Calculated properties

We ran CCSD(T)//ωB97X-D3(BJ) on e + SnOCl2 → O + SnCl2+ + 2e (dissociative ionization, gas phase) (remark: not checked against measurements) and found that its thermochemical threshold energy at 0 K is 12.39 eV.
We ran ωB97M-V//ωB97X-D3(BJ) on the gas-phase dissociative electron attachment e⁻ + GeCl2(OH)2 → GeCl(OH)2⁻ + Cl (remark: not checked against measurements) and found that its thermochemical threshold energy at 0 K is 0.84 eV.
We ran B2GP-PLYP-D3(BJ)//ωB97X-D3(BJ) on dissociative electron ionisation of an isolated YCl2(SH) molecule giving neutral YCl(SH), Cl⁺ and 2 outgoing electrons (remark: not checked against measurements) and found that its thermochemical threshold energy at 0 K is 18.17 eV.
We ran r2SCAN-D4//ωB97X-D3(BJ) on the reaction Ir(O2CH)3(g) + e⁻ → Ir(O2CH)2⁺(g) + O2CH(g) + 2e⁻ (remark: not checked against measurements) and found that its thermochemical threshold energy at 0 K is 11.78 eV.
We ran B2GP-PLYP-D3(BJ)//ωB97X-D3(BJ) on formation of rearranged V(SiH3)2⁺ from V(SiH3)3 by electron impact in the gas phase (other products: SiH3 + 2e⁻) (remark: not checked against measurements; spin-contaminated) and found that its thermochemical threshold energy at 0 K is 7.30 eV.
We ran r2SCAN-D4//ωB97X-D3(BJ) on the gas-phase DEA reaction e⁻ + CdCl → Cd + Cl⁻ (remark: not checked against measurements) and found that its thermochemical threshold energy at 0 K is -1.45 eV.
When the reaction Cu(OAc)2(g) + e⁻ → Cu(OAc)⁺(g) + OAc(g) + 2e⁻ is calculated with B2GP-PLYP-D3(BJ)//ωB97X-D3(BJ) (remark: not checked against measurements), the thermochemical threshold energy at 0 K is 12.24 eV.
When gas-phase negative ion formation via e⁻ + SiH4 → SiH3 + H⁻ is calculated with ωB97M-V//ωB97X-D3(BJ) (remark: not checked against measurements), the thermochemical threshold energy at 0 K is 3.16 eV.
We ran ωB97M-V//ωB97X-D3(BJ) on the gas-phase dissociative electron attachment e⁻ + HfCl(OMe) → HfCl⁻ + OCH3 (remark: not checked against measurements; the spin-orbit correction may lower a closed shell slightly too much) and found that its thermochemical threshold energy at 0 K is 4.99 eV.
When the gas-phase dissociative electron attachment e⁻ + Se(OH)(OEt) → Se(OEt) + OH⁻ is calculated with B2GP-PLYP-D3(BJ)//ωB97X-D3(BJ) (remark: not checked against measurements), the thermochemical threshold energy at 0 K is 1.07 eV.
We ran r2SCAN-D4//ωB97X-D3(BJ) on the gas-phase dissociative ionization e⁻ + Pt(OH)2 → Pt(OH)⁺ + OH + 2 e⁻ (remark: not checked against measurements; a ground state's spin is unsure) and found that its thermochemical threshold energy at 0 K is 13.00 eV.
We ran r2SCAN-D4//ωB97X-D3(BJ) on e + AsOF3 → F + AsOF2+ + 2e (dissociative ionization, gas phase) (remark: not checked against measurements) and found that its thermochemical threshold energy at 0 K is 15.24 eV.
When the gas-phase dissociative electron attachment e⁻ + CH2ClI → CHClI + H⁻ is calculated with B2GP-PLYP-D3(BJ)//ωB97X-D3(BJ) (remark: not checked against measurements), the thermochemical threshold energy at 0 K is 3.49 eV.
We ran PBE0-D3(BJ)//ωB97X-D3(BJ) on the H⁻ + SiH2(OH)⁺ ion-pair channel of gas-phase SiH3(OH) under electron impact (remark: not checked against measurements) and found that its thermochemical threshold energy at 0 K is 10.55 eV.
We ran CCSD(T)//ωB97X-D3(BJ) on the gas-phase dissociative ionization e⁻ + CrO2HEt → Cr(O)HEt + O⁺ + 2 e⁻ (remark: not checked against measurements; some of this molecule's thresholds have a large triples correction) and found that its thermochemical threshold energy at 0 K is 19.29 eV.
When the gas-phase ion-pair formation e⁻ + SnF4(SMe2) → SnF4⁻ + Me2S⁺ + e⁻ is calculated with PBE0-D3(BJ)//ωB97X-D3(BJ) (remark: not checked against measurements), the thermochemical threshold energy at 0 K is 6.97 eV.